DFT results

Within PBEsol, Ge at the Sn position in P1 Pd5 Sn1 in P4/mmm, No. 123 (on 1 of 4 sublattice sites) is found to have a substitution energy E_sub of 0.62 eV.
Ge substituting for As (next to 6 Fe and 3 Mn) in MnFeAs in P-62m (1 in 9) was studied in PET-OMat-S (machine-learned potential), where its substitution energy E_sub equals 0.12 eV.
Within optPBE-vdW, S at the Si position in Ca3 O1 Si1 in Imma, No. 74 (on 1 of 6 sublattice sites) is found to have a substitution energy E_sub of -0.75 eV.
Within r2SCAN+SOC, Al substituting for Ga in V6PtGa in Pm-3 (1 in 4) is found to have a substitution energy E_sub of 0.10 eV.
As substituting for O (2-fold site) in Rb3NaW2O8 in P-3m1 (1 in 16) was studied in GAM (remark: doubtful: it includes the strain energy of another functional's geometry), where its substitution energy E_sub equals 5.00 eV.
Er at the Pb position in lead diselenide in I4/mcm, No. 140 (on 1 of 8 sublattice sites) was studied in PET-OMat-S (machine-learned potential), where its substitution energy E_sub equals -2.87 eV.
Ta at the Nb position in Nb1 Pt1 Ru2 in P4/mmm, No. 123 (on 1 of 8 sublattice sites) was studied in PET-MAD-S 1.6 (machine-learned potential), where its substitution energy E_sub equals -0.25 eV.
Hg at the Al position in Al4 Rh1 Si2 Sr1 in P4/mmm, No. 123 (on 1 of 16 sublattice sites) was studied in r²SCAN, where its substitution energy E_sub equals 1.13 eV.
Bi at the In position in rocksalt indium(III) nitride in Fm-3m, No. 225 (on 1 of 16 sublattice sites) was studied in AM05, where its substitution energy E_sub equals 1.31 eV.
Ni at the Si position in Ca1 Rh1 Si1 in P4/nmm, No. 129 (on 1 of 8 sublattice sites) was studied in r²SCAN, where its substitution energy E_sub equals 1.90 eV.
Ge at the As position in Ag2 As1 S4 Zn1 in I-4, No. 82 (on 1 of 4 sublattice sites) was studied in MACE-MPA-0 (machine-learned potential), where its substitution energy E_sub equals -1.52 eV.
Within HSE06, Cd at the Ag position (3-fold site) in Ag5 O6 Pb2 in P-31m, No. 162 (on 1 of 10 sublattice sites) (remark: doubtful: it includes the strain energy of another functional's geometry) is found to have a substitution energy E_sub of -0.80 eV.
Sb at the S position in S1 Se1 Sn1 in P6₃mc, No. 186 (on 1 of 8 sublattice sites) was studied in MACE-MPA-0+D3(BJ) (machine-learned potential), where its substitution energy E_sub equals 1.54 eV.
Fe at the Pd position in MoSi2-type Ti₂Pd in I4/mmm, No. 139 (on 1 of 9 sublattice sites) was studied in r²SCAN (remark: doubtful), where its substitution energy E_sub equals 1.50 eV.
Within PET-OMat-S (machine-learned potential), Ru at the Ir position (site 2 of 4) in In1 Ir8 La3 in Cm, No. 8 (on 1 of 24 sublattice sites) (remark: doubtful) is found to have a substitution energy E_sub of 0.93 eV.
Ga at the In position (site 1 of 3) in In6 Pd1 in P4/mmm, No. 123 (on 1 of 24 sublattice sites) was studied in HSE06, where its substitution energy E_sub equals 0.15 eV.